ThAl3 in P63/mmc
functional: DFT (r2SCAN)
formation energy per atom: -0.43 eV atom⁻¹
observed: formation enthalpy -26.7 kcal/mol (298 K)

Zr$_4$O(0001) surface in R-3, no. 148
functional: DFT (r2SCAN)
specific surface energy: 1.81 J/m²

Bi$_{15}$Mg$_{32}$SbO$_{72}$ in P3, no. 143
functional: hybrid DFT (HSE06)
calculated fundamental gap including spin–orbit effects: 2.92 eV

Sr$_3$In$_2$UO$_9$ in P2$_1$/c, no. 14
functional: hybrid DFT (HSE06)
calculated minimum direct band gap: 3.31 eV
calculated fundamental gap including spin–orbit effects: 3.20 eV

Zr$_3$O$_3$N$_2$ in Cmcm, no. 63
functional: hybrid DFT (HSE06)
formation energy per atom: -2.79 eV atom⁻¹

KInTe$_2$ in I4/mcm, no. 140
functional: DFT (r2SCAN)
bulk modulus K: 19 GPa

chalcophanite (ZnMn$_3$O$_7$·3H$_2$O)
functional: r2SCAN+U+rVV10
bulk modulus K: 93 GPa

MgZn$_2$Te$_3$ in Cc, no. 9, Na$_{\mathrm{i}}$ defect
functional: the study of a defect in HSE06 (with r2SCAN+rVV10's lattice and size correction)
E$_C$ − E$_D$ (HSE06): 0.24 eV
HSE06 acceptor ionisation energy of the defect, measured from the top of the valence band: 2.35 eV
depth of the deepest CTL from the closest band edge (HSE06 hybrid functional): 0.24 eV

luzonite Ga$_{0.75}$Al$_{0.25}$As in P-43m, no. 215
functional: hybrid DFT (HSE06)
calculated minimum direct band gap: 1.66 eV
calculated fundamental gap including spin–orbit effects: 1.55 eV
observed: Ga0.75Al0.25As (alloy, F-43m): band gap 1.81 eV (film, 300 K, direct, reflectivity)

NiAs-type cobalt arsenide
functional: r2SCAN+rVV10
volumetric mass density: 8.30 g/cm^3
signed distance to the hull of all other phases (positive above): 40 meV per atom
cohesive energy of the solid: 4.22 eV atom⁻¹
density of states at the Fermi level: 0.49 per eV per atom
observed: CoAs (orthorhombic, Pnma): density 8.22 g/cm³ (298 K)

Sc$_3$VO$_6$ in R-3, no. 148
functional: r2SCAN+U
calculated E$_{gap}$: 1.39 eV

cadmium orthoborate in P-1, no. 2
functional: r2SCAN+rVV10
bulk modulus K: 116 GPa

K2Sn2S3 in I213, (301) surface
functional: r2SCAN+rVV10
remark: may be polar
specific surface energy: 0.38 J/m²

Sr$_2$Ag$_2$Al(100) surface in Immm, no. 71
functional: DFT (r2SCAN)
remark: on (100), N next to Sr, H to Ag and Sr
dissociative adsorption barrier of gas-phase NH$_3$ (r2SCAN): 0.31 eV
E$_a$(NH$_3$* dissociation, r2SCAN): 1.02 eV
transition-state (TS) energy for NH$_3$ splitting at the r2SCAN level: 0.31 eV

La2SnSb in Cmcm
functional: DFT (PBEsol)
net spin moment: 0.00 μB/atom

GaAl$_2$N$_3$ in Cm, no. 8, face: (0 1 0)
functional: a search for surface states (r2SCAN)
calculated part of the energy gap E$_g$ taken up by surface states: 0.68 eV
calculated extension of filled surface states into the gap from the valence band edge: 0.13 eV
calculated extent of unoccupied surface states into the band gap: 0.55 eV